DFT results

a Si dangling bond (backed by three Si) near the interface of Al2O3 on Si(001), 0.9 Å into the Si from interface 1, the upper (001) face of Si against Al2O3, total charge -1, reaction: Si-H → H in one of that atom's back bonds by hybrid DFT (HSE06) (remark: one path at one site in one model; more than one step, with one saddle converged; this method missed its lab check) => energy of the transition state relative to the neutral passivated site alone and an electron at the conduction edge of Si 1.97 eV